compound, space group, system, functional, result
SrLuReH₆, "F-43m, no. 216", gap: HSE06, the Bethe-Salpeter equation (on r²SCAN's bands), binding energy of the lowest singlet exciton by the Bethe-Salpeter equation 0.294 eV; height of the first bright exciton above the lowest singlet 3 meV; separation of the lowest singlet from the first that isn't dark 3 meV; total oscillator strength of the first bright exciton 1.66 per nm³; best-polarised oscillator strength of the first bright exciton 1.7 per nm³; height of the lowest singlet exciton above the lowest triplet 45.4 meV
Cs₄ZrTe₃Se, "Pnma, no. 62", gap: HSE06, the Bethe-Salpeter equation (on r²SCAN's bands), binding energy of the lowest singlet exciton by the Bethe-Salpeter equation 1.155 eV; height of the first bright exciton above the lowest singlet 223 meV; separation of the lowest singlet from the first that isn't dark 5 meV; total oscillator strength of the first bright exciton 0.06 per nm³; best-polarised oscillator strength of the first bright exciton 0.2 per nm³; height of the lowest singlet exciton above the lowest triplet 205.8 meV
In(NO₃)₂F, "P-1, no. 2", -, the Bethe-Salpeter equation (on r²SCAN's bands), binding energy of the lowest singlet exciton by the Bethe-Salpeter equation 3.620 eV; separation of the first bright exciton from the lowest singlet 2108 meV; total oscillator strength of the first bright exciton 0.14 per nm³; best-polarised oscillator strength of the first bright exciton 0.4 per nm³; height of the lowest singlet exciton above the lowest triplet 524.3 meV
Sr₃Ca₃P₂Cl₆, "I2₁3, no. 199", gap: G0W0, the Bethe-Salpeter equation (on r²SCAN's bands), binding energy of the lowest singlet exciton by the Bethe-Salpeter equation 0.358 eV; separation of the first bright exciton from the lowest singlet 55 meV; separation of the lowest singlet from the first that isn't dark 55 meV; total oscillator strength of the first bright exciton 0.95 per nm³; best-polarised oscillator strength of the first bright exciton 1.0 per nm³
Rb₂S₂, "P-62m, no. 189", -, the Bethe-Salpeter equation (on r²SCAN's bands), binding energy of the lowest singlet exciton by the Bethe-Salpeter equation 1.456 eV; separation of the lowest singlet from the first that isn't dark 0.000 meV; height of the lowest singlet exciton above the lowest triplet 639.7 meV
LuRhCl₆, "P312, no. 149", -, the Bethe-Salpeter equation (on r²SCAN's bands), binding energy of the lowest singlet exciton by the Bethe-Salpeter equation 2.095 eV; height of the first bright exciton above the lowest singlet 1585 meV; total oscillator strength of the first bright exciton 0.31 per nm³; height of the lowest singlet exciton above the lowest triplet 416.1 meV
RaBa₃Nb₂O₉, "P6₃/m, no. 176", gap: G0W0, the Bethe-Salpeter equation (on r²SCAN's bands), binding energy of the lowest singlet exciton by the Bethe-Salpeter equation 1.251 eV; separation of the lowest singlet from the first that isn't dark 205 meV; height of the lowest singlet exciton above the lowest triplet 123.4 meV
BNH, "P3m1, no. 156", -, the Bethe-Salpeter equation (on r²SCAN's bands), binding energy of the lowest singlet exciton by the Bethe-Salpeter equation 0.373 eV; height of the first bright exciton above the lowest singlet 211 meV; total oscillator strength of the first bright exciton 8.27 per nm³
Li₂(NH₂)Br, "Cmm2, no. 35", -, the Bethe-Salpeter equation (on r²SCAN's bands), binding energy of the lowest singlet exciton by the Bethe-Salpeter equation 0.885 eV; height of the first bright exciton above the lowest singlet 0.000 meV; total oscillator strength of the first bright exciton 2.25 per nm³; best-polarised oscillator strength of the first bright exciton 6.7 per nm³; height of the lowest singlet exciton above the lowest triplet 254.3 meV
Hg2TaOF5, P1, -, the Bethe-Salpeter equation (on r²SCAN's bands), binding energy of the lowest singlet exciton by the Bethe-Salpeter equation 0.900 eV; height of the first bright exciton above the lowest singlet 0.000 meV; separation of the lowest singlet from the first that isn't dark 0.000 meV; total oscillator strength of the first bright exciton 4.51 per nm³; best-polarised oscillator strength of the first bright exciton 13.5 per nm³; height of the lowest singlet exciton above the lowest triplet 799.2 meV
columbite-type MgNb₂O₆, -, gap: G0W0, the Bethe-Salpeter equation (on r²SCAN's bands), binding energy of the lowest singlet exciton by the Bethe-Salpeter equation 0.881 eV; height of the first bright exciton above the lowest singlet 18 meV; separation of the lowest singlet from the first that isn't dark 18 meV; total oscillator strength of the first bright exciton 0.16 per nm³; best-polarised oscillator strength of the first bright exciton 0.5 per nm³; height of the lowest singlet exciton above the lowest triplet 291.6 meV
Rb₂CuTaS₄, "Fddd, no. 70", gap: HSE06, the Bethe-Salpeter equation (on r²SCAN's bands), binding energy of the lowest singlet exciton by the Bethe-Salpeter equation 1.055 eV; height of the first bright exciton above the lowest singlet 158 meV; separation of the lowest singlet from the first that isn't dark 2 meV; total oscillator strength of the first bright exciton 0.14 per nm³; best-polarised oscillator strength of the first bright exciton 0.4 per nm³; height of the lowest singlet exciton above the lowest triplet 202.6 meV